Calculated properties

compound & space group & case & method & remark & result \\
\hline
beta-silicon nitride & - & germanium–phosphorus defect pair (Ge$_{\mathrm{Si}}$–P$_{\mathrm{Si}}$), net magnetization 0 μB (q = -1), 1 μB (q = -2), metastable geometry for q = -2 & HISS & it has rearranged away from the named sites; one charge is never the lowest (negative U); from an extrapolated curve; such barriers missed their lab check, and real ones can be far lower & Marcus electron-capture barrier, q = -1 0.18 eV \\
zirconium mononitride (ZrN) & #225 & iridium diffusing by the vacancy mechanism, substitutional on the Zr site, paired with V_Zr & optB86b-vdW on r²SCAN geometries & the same calculation in r2SCAN missed its lab check & activation energy for diffusion with a frozen-in vacancy concentration 2.50 eV \\